| Crystal | Symmetry | System | Method | Remark | Result | experiment |
|---|---|---|---|---|---|---|
| 4H-silicon carbide | P6_3mc, #186 | missing C atom next to an O atom occupying a C lattice site, at the h site of C and the k site of C, spin moment 0 μB in charge state +2 and 1 μB in charge state +1 | DD-r2SCAN | - | (2+/+) thermodynamic transition level above the valence band edge 1.36 eV; (2+/+) thermodynamic transition level below the conduction band edge 2.15 eV | - |
| c-boron nitride | - | missing N atom next to a Si atom occupying a B lattice site, charge-state-specific ground-state geometry | HSE06 | not checked against measurements | (2+/+) thermodynamic transition level above the valence band edge 2.57 eV; pressure dependence of the (+2/+1) level above EV, d(ET − EV)/dP -8 meV/GPa; rate of change with pressure of EC − ET for the (+2/+1) level 11 meV/GPa | - |
| Al adatom defect in free-standing monolayer SnO | - | - | rev-vdW-DF2 | the same atoms are lower as another defect; an unsure charge correction; such values missed their lab check | (−/2−) thermodynamic transition level above the valence band edge 3.91 eV; (−/2−) thermodynamic transition level below the conduction band edge -0.86 eV; (-1/-2) transition level referenced to vacuum -1.67 eV | - |
| As on Se's site in free-standing monolayer 1T-HfSe2 | - | - | r2SCAN+rVV10 with spin–orbit coupling | depends on the cell's size; such values missed their lab check | (2+/+) thermodynamic transition level above the valence band edge -0.53 eV; (2+/+) thermodynamic transition level below the conduction band edge 1.32 eV; (+2/+1) transition level referenced to vacuum -6.25 eV | - |
| α-Al2O3 | R-3c | interstitial Cu, net spin 1 μB at charge +2 and 0 μB at charge +1 | r²SCAN | this method missed its lab check | (2+/+) thermodynamic transition level above the valence band edge 2.10 eV; (2+/+) thermodynamic transition level below the conduction band edge 5.05 eV | - |
| orthorhombic Si2CN4 (silicon carbodiimide nitride) | Aea2, #41 | Li atom occupying a Si lattice site | r2SCAN with HSE06 band edges + a polaron self-interaction correction | an unsure finite-size correction; the host's gap may be too narrow | (2−/3−) thermodynamic transition level above the valence band edge 3.41 eV; (2−/3−) thermodynamic transition level below the conduction band edge 2.36 eV | - |
| NH3_S defect in free-standing single-layer 2H-WS2 | - | - | r2SCAN+rVV10 | the same atoms are lower as another defect; such values missed their lab check | (+/0) thermodynamic transition level above the valence band edge 0.22 eV; donor ionization energy (+/0) 1.75 eV; (+1/0) transition level referenced to vacuum -5.73 eV; acceptor ionization energy (0/−) 1.84 eV; (0/−) thermodynamic transition level below the conduction band edge 0.13 eV; (0/-1) transition level referenced to vacuum -4.11 eV | - |
| diamond cubic silicon | - | substitutional Se impurity next to a substitutional N impurity, spin magnetic moments of 0 and 1 μB in charge states +1 and 0, respectively | HSE06 | depends on the cell's size | (+/0) thermodynamic transition level above the valence band edge 1.07 eV; donor ionization energy (+/0) 0.08 eV | - |
| hexagonal lanthanum oxide | P-3m1, #164 | Ti atom occupying a La lattice site, spin magnetic moments of 1 and 0 μB in charge states +2 and +1, respectively | DD-r2SCAN | the host itself traps this carrier about as well | (2+/+) thermodynamic transition level above the valence band edge 1.11 eV; (2+/+) thermodynamic transition level below the conduction band edge 4.92 eV | - |
| monoclinic ZrO2 | P21/c | Pd on Zr's site, net spin 2 μB at charge +2 and 1 μB at charge +1, in a metastable form at charge +2 | DD-r2SCAN | the same atoms are lower as another defect; the host itself traps this carrier about as well | (2+/+) thermodynamic transition level above the valence band edge 0.66 eV; (2+/+) thermodynamic transition level below the conduction band edge 5.35 eV | - |
| zinc blende cadmium telluride | - | P atom occupying a Te lattice site | DD-RSH-CAM | spin-orbit coupling matters here, and is left out; may be too deep; this method missed its lab check | acceptor ionization energy (0/−) 0.32 eV; (0/−) thermodynamic transition level below the conduction band edge 1.64 eV | CdTe (F-43m): defect level above the valence band = 68.2 meV (for P, acceptor, photoluminescence) |
| rhombohedral perovskite lanthanum aluminate | - | Ca atom occupying a La lattice site, spin magnetic moments of 1 and 0 μB in charge states 0 and -1, respectively | HSE06 | - | acceptor ionization energy (0/−) 0.27 eV; (0/−) thermodynamic transition level below the conduction band edge 5.20 eV | - |
| zinc blende SiGe | - | missing Si atom next to a Sb atom occupying a Si lattice site, ordered alloy, total magnetic moment 1 μB for q = 0 and 2 μB for q = -1 | r²SCAN | the same atoms are lower as another defect; the spin is unsure; this method missed its lab check | acceptor ionization energy (0/−) 0.31 eV; (0/−) thermodynamic transition level below the conduction band edge 0.46 eV | - |
| bixbyite indium oxide | - | oxygen–indium divacancy, In site type: 6 × O at mean 2.19 Å, spin polarization 2 μB at q = +3 and 1 μB at q = +2 | HSE06 | the same atoms are lower as another defect; the host itself traps this carrier about as well | (3+/2+) thermodynamic transition level above the valence band edge 0.33 eV; (3+/2+) thermodynamic transition level below the conduction band edge 2.28 eV | - |
| cubic InAl3As4 | P-43m, #215 | Be atom occupying an In lattice site, chemically ordered alloy | DD-RSH-CAM + a hydrogenic model with r2SCAN's band mass | this method missed its lab check | acceptor ionization energy (0/−) 0.09 eV; (0/−) thermodynamic transition level below the conduction band edge 2.17 eV | - |
| tetragonal lead titanate | - | Rh atom occupying a Ti lattice site | DD-RSH-CAM | less sure for a partly filled d or f shell; a lower state may be missing | (−/2−) thermodynamic transition level above the valence band edge 2.23 eV; (−/2−) thermodynamic transition level below the conduction band edge 1.63 eV; (2−/3−) thermodynamic transition level above the valence band edge 3.35 eV; (2−/3−) thermodynamic transition level below the conduction band edge 0.51 eV | - |
| 2H-molybdenum diselenide | - | Ca atom occupying a Mo lattice site | HSE06 | - | acceptor ionization energy (0/−) 0.25 eV; (0/−) thermodynamic transition level below the conduction band edge 1.16 eV; (−/2−) thermodynamic transition level above the valence band edge 0.96 eV; (−/2−) thermodynamic transition level below the conduction band edge 0.45 eV | - |
| cubic GaAl3P4 | P-43m, #215 | interstitial C, chemically ordered alloy | HSE06 | a lower state may be missing; this method missed its lab check | (+/0) thermodynamic transition level above the valence band edge 0.81 eV; donor ionization energy (+/0) 1.50 eV; acceptor ionization energy (0/−) 1.70 eV; (0/−) thermodynamic transition level below the conduction band edge 0.60 eV | - |
| InGaZnO4 | P2/m | Hf on In's site next to interstitial F, with its cations ordered, on the In site with 6 O neighbours at a mean 2.19 Å, net spin 1 μB at charge +1 and 0 μB at charge 0, in a metastable form at charge 0 | HSE06 | - | (+/0) thermodynamic transition level above the valence band edge 1.30 eV; donor ionization energy (+/0) 1.72 eV | - |
| cubic Ga3AlP4 | P-43m, #215 | Rh atom occupying a Ga lattice site, chemically ordered alloy | r2SCAN with HSE06 band edges | less sure for a partly filled d or f shell; a charge may not be stable | (−/2−) thermodynamic transition level above the valence band edge 2.04 eV; (−/2−) thermodynamic transition level below the conduction band edge 0.24 eV | - |
| wurtzite aluminum nitride | P6_3mc, #186 | Ca atom occupying an Al lattice site next to a B atom occupying an Al lattice site, charge-state-specific ground-state geometry | HSE06 | not checked against measurements | (+/0) thermodynamic transition level above the valence band edge 0.49 eV; pressure dependence of the (+1/0) level above EV, d(ET − EV)/dP 0 meV/GPa; rate of change with pressure of EC − ET for the (+1/0) level 43 meV/GPa | - |
| monoclinic WO3 (tungsten trioxide) | P2_1/c, #14 | Mn atom occupying a W lattice site | HSE06 | less sure for a partly filled d or f shell; a charge may not be stable; an unsure finite-size correction; the carriers may be the host's own; the host's gap is unsure; a less sure level; this method missed its lab check | (4−/5−) thermodynamic transition level above the valence band edge 3.04 eV; (4−/5−) thermodynamic transition level below the conduction band edge 0.12 eV | - |
| cubic Mg3CdTe4 | P-43m, #215 | P atom occupying a Te lattice site, chemically ordered alloy | HSE06 | spin-orbit coupling matters here, and is left out; the host's gap may be too narrow; not checked against measurements | (+/−) thermodynamic transition level above the valence band edge 0.54 eV; (+/−) thermodynamic transition level below the conduction band edge 2.22 eV | - |
| an extra Co atom in amorphous ZrSiO4 | - | mean over cells' lowest sites | DD-PBE0 on r2SCAN geometries | not checked against measurements; a learned potential made the glass; an electronic state is unsure; this method may prefer other sites; charge or spin leaves the guest in some cells | acceptor ionization energy (0/−) 5.81 eV | - |